Pt2Si3 (P63/mmc), 12 GPa by LAK -> density of states within about 0.2 eV of the Fermi level 0.223 states/eV per atom
YPd2Zn (P63/mmc) by WC (remark: doubtful: it includes the strain energy of another functional's geometry) -> energy relative to the Pmma structure -124.1 meV/atom
Al4BPAs4 (Imm2), using the Ga4BPAs4 cell parameters by evGW0@r2SCAN -> calculated smallest direct gap 1.536 eV
MgTlAlTe4 (I-4) by DFT-LDA -> lowest optical phonon at the zone centre (negative if imaginary) 45.27 cm⁻¹
Sc3RhGaAl2SnGe (Ima2) by PBEsol+DMFT -> largest lasting moment of a d shell in the paramagnet 0.018 μB, largest instantaneous moment of a d shell 1.154 μB, mass enhancement of the quasiparticles 1.009
boron monoselenide (BSe) (F-43m) by PET-OMat-S (machine-learned potential) (remark: doubtful: it includes the strain energy of another functional's geometry) -> energy relative to the R-3m structure 1041 meV/atom
MoPd8 (I4/mmm) by DFT (PBEsol) (remark: doubtful: the average over energy may be far from the value at the Fermi level itself, and can even change the other way) -> density of states within about 0.2 eV of the Fermi level 0.881 states/eV per atom
MgTaCo2 (Fm-3m) by WC -> net magnetic moment 0.22 μB per atom
W2MoSiC4 (P3m1), (0001) biaxial strain, ε = -3% by r2SCAN meta-GGA -> volume 11.6 Å³ per atom
W2IrPt (Pmmm) by DFT (PBEsol) -> transverse speed of sound in a polycrystal 3.019 km/s, elastic Debye temperature 406.1 K
Ta4SnC2As (P-6m2) by DFT (PBEsol) -> volume 14.7 Å³ per atom
TiCo4Ge3 (I4/mmm) by PET-OMat-S (machine-learned potential) -> elastic constant C44 49.16 GPa, Poisson's ratio (Hill average) 0.386, longitudinal speed of sound in a polycrystal 5.007 km/s, transverse speed of sound in a polycrystal 2.156 km/s, elastic Debye temperature 313.0 K